Computed values

HfPtS4 (#10), -4.5% uniaxial strain parallel to [001] by LDA (VWN) → hole mass (harmonic mean over directions) 0.505 m_e
Ni2Y (#227) by PET-OMat-S (machine-learned potential) → formation energy -0.43 eV/atom
Li2ScBiS4 (C2/m) by r2SCAN meta-GGA → theoretical smallest direct gap 2.113 eV
Cs2Ni3P2I2 (#42), biaxially strained by +1% in the (100) plane by PET-OMAD-S (machine-learned potential) → volume 28.8 Å³/atom
WHfTe4, 2D sheet by MACE-MPA-0 (machine-learned potential) (remark: without LO-TO splitting) → highest zone-center phonon frequency 203 cm-1
AgInI2, 2D sheet by DFT-LDA (remark: doubtful) → hole mass (harmonic mean over directions) 0.511 m_e
HfMo2Cr (P2/m) by DFT (PBEsol) → formation energy 0.12 eV/atom
Ni2GaBi (#26), -1.2% uniaxial strain parallel to [001] by DFT (PBEsol) → longest distance from Bi to its first shell of neighbours 2.671 Å, mean transverse strain 0.498 %
VSeTe (P-6m2) by r2SCAN+rVV10 → density of states within about 0.2 eV of the Fermi level 0.312 states/eV per atom, spin polarisation near the Fermi level 0.76 %, largest spin moment on one atom 1.227 μB
ordered Mg0.5Zn0.5O (#8), Cm-type order, 50% pairs of dissimilar atoms by rigid-ion Morse (force field) → volume 11.8 Å³/atom
Ga5AlN6 (#146), -2.4% (0001) biaxial strain, out-of-plane dimension fixed by HSE06@PBE → theoretical band gap 3.85 eV
SiO2 (#5), biaxially strained by -2% in the (001) plane by DFT (PBE) → lattice constant a 7.510 Å, lattice constant b 11.82 Å, lattice constant c 5.003 Å, density 1.949 g/cm³, mean distance to the nearest neighbour 1.623 Å, shortest distance from O to its first shell of neighbours 1.610 Å; vs measured: unstrained SiO2 (tridymite, orthorhombic): density 2.27 g/cm³
PbGe5C2 (#156) by DFT (PBEsol) → volume 17.6 Å³/atom
O2-type LiCoO2, biaxially strained by -1.5% in the (0001) plane by DFT (PBEsol) → lowest optical phonon at the zone centre (negative if imaginary) 72.50 cm⁻¹
ordered Si0.5Ge0.25Sn0.25 (#156), +0.5% uniaxial strain parallel to [0001] by DFT-LDA → volume 23.6 Å³/atom
Ca3PCl3 (#221), sheared by +2.4% between the [110] and [001] axes by HSE06@PBE → theoretical smallest direct gap 2.792 eV